Simulation summary

rev-vdW-DF2 on r2SCAN+rVV10 geometries predicts that the reaction Si-Si + NH3 → Si-NH2 + H-Si of one molecule with one Si-Si bond in amorphous H$_{12}$Si$_{108}$ (a-Si:H, 10 at.% H) (for a typical Si–Si bond of 2.37 Å, with 4 Si neighbors on the attacked atom and 4 on the leaving atom, whose other bonds make angles of 90°, 96° and 116° with this bond) (remark: barely checked against measurements; a learned potential made the glass; other bonds change too; probably about 0.2 eV too low, to judge by coupled cluster on molecules; the highest of 2 saddles; includes the molecule's move from another atom, where it may react more easily) has a ΔE‡ relative to the molecule's lowest minimum beside the bond of 0.76 eV.
r2SCAN+rVV10 predicts that (0001)-oriented wurtzite Al$_{0.67}$Sc$_{0.33}$N between shorted (111)-oriented aluminum electrodes (8 cation planes thick, ordered alloy with zigzag chains of the rarer cation, fcc Al strained to fit the film, abrupt single-domain model, with 1 N added for each outermost cation at its top interface) (remark: not checked against measurements; an electrode reconstructed) has a net energy change on reversing the polarization from down to up of 0.84 J m⁻² and a voltage on the top electrode that equalizes the depths of the two ferroelectric wells, to first order of -0.42 V.
r2SCAN-D4//PBE0-D3(BJ) predicts that the gas-phase reaction GeH3(SMe) → GeH2 + MeSH (remark: not checked against measurements) has a ΔH$_{rxn}$ at 298 K of 204.8 kJ/mol.
HSE06-D3(BJ)//r2SCAN+rVV10 with a ωB97M-V cluster correction gives the etch step (*Ge)(*GeH)(*Si)Si(OH) + HCl(g) → (*Ge)(*GeH)SiCl(OH) + *SiH (HCl breaking the Si-Si back bond) on Si$_{0.5}$Ge$_{0.5}$(100) with Si–OH and Ge–H on every dimer, alternating between the two sides of the row (reactant geometry at Si: r(Si–O) = 1.66, r(Si–Si) = 2.36, r(Si–Ge) = 2.40 and 2.47 Å, scissile bond 2.36 Å, A$_{cell}$ = 1.22 nm²) (remark: not checked against measurements; one random arrangement of the alloy) a pre-reaction adsorption energy (negative = favorable) of -0.47 eV and a ΔE (separated reactants → product) of -0.67 eV.
r2SCAN+rVV10 gives RuO4 adsorbed on a full inhibitor layer of CF3COOH (bound by CF3COOH + NH2* → C2O2F3* + NH3; 3.4 per nm²) on a-Si$_3$N$_4$ surface bearing 4.3 NH$_2$ groups and 4.3 NH groups per nm² (A = 1.16 nm² per cell) (remark: one patch of a glass that a learned potential made; the slab has a lower form) a minimum interatomic distance between O of the adsorbed molecule and H of the substrate surface of 2.17 Å, a h(Ru) of the precursor above the uppermost heavy atom of the unperturbed layer of -1.5 Å and a Bader charge of the adsorbate of -0.04 e.
ωB97M-V/SMD//B3LYP-D4 with 12 explicit outer waters predicts that [Cu(C$_3$H$_4$N$_2$)(OH)] in water (linear, singlet, ligand bound by 1 ring N, protonated at ring N; ligand, in any protonation state: pyrazole) has a total IAO charge on the outer water molecules of -0.12 e.
HSE06 (partly with r2SCAN force constants) + T-matrix and Boltzmann transport predicts that the $\mathrm{P_{Ga}}$ defect in beta-Ga$_2$O$_3$ (tetrahedral Ga position, defect charge +2, defect conc. 1E20/cm³, carrier–phonon scattering omitted) (remark: the same calculation in r2SCAN missed its lab check on dopants that give free carriers; the defect's scattering is probably a little low) has a mean inverse phonon lifetime at 1.5 THz from defect-induced force-constant changes alone of 4.2 ns⁻¹, a mean inverse phonon lifetime at 2 THz from defect-induced force-constant changes alone of 20 ns⁻¹, a mean inverse phonon lifetime at 3 THz from defect-induced force-constant changes alone of 88 ns⁻¹, a mean inverse phonon lifetime at 4 THz from defect-induced force-constant changes alone of 100 ns⁻¹ and a mean inverse phonon lifetime at 6 THz from defect-induced force-constant changes alone of 98 ns⁻¹.
RPBE gives the rock-salt TiN Σ3 (55$\bar{1}$)/(117)[1$\bar{1}$0] asymmetric tilt grain boundary (remark: not checked against measurements; a lower structure may exist; the cut leaves faces that lie above the crystal's plain ones) a work of separation into two free surfaces of 2.69 J m⁻².
PBE0-D3(BJ)//ωB97X-D3(BJ) gives the gas-phase dissociation 4-ClC6H4NH2 → C6H4Cl (SMILES Clc1cc[c]cc1) + NH2 (parent molecule: 4-chloroaniline) (remark: not checked against measurements) a bond dissociation energy (BDE) at 0 K of 4.43 eV.
ωB97X-D3(BJ) predicts that gaseous GaMe3(CO)⁻ (doublet, anion of: carbonyltrimethylgallium) has a net Hirshfeld charge on the Ga atom of 0.36 e, a Hirshfeld group charge of each methyl ligand of -0.31 e, a Hirshfeld charge of the carbonyl ligand of -0.44 e, a Hirshfeld spin population on the Ga atom of 0.14, an unpaired spin population on each methyl ligand from Hirshfeld analysis of 0.03 and a Hirshfeld spin population of the CO ligand of 0.81.
optB88-vdW//rev-vdW-DF2 predicts that cleavage of iodine from surface-bound SiH$_2$I$_2$, with SiH$_2$I and I both staying adsorbed, on TaSi$_2$(10$\bar{1}$2) terminated by silicon (remark: the same calculation in rev-vdW-DF2 missed its lab check; it probably has a faster way to split) has a reaction barrier measured from the adsorbed reactant of 0.31 eV and an E$_{TS}$ relative to the gas-phase reactant of -0.83 eV.
HSE06 on r2SCAN geometries gives a Ga atom (bonded to 4 O at 1.79 to 1.90 Å) in amorphous InGaZnO4 of low density (5.53 g/cm³) (defect-free, quenched sample 8) (remark: such values missed their lab check; a learned potential made the glass) a ⁷¹Ga quadrupole coupling constant (C_Q) of -16.2 MHz.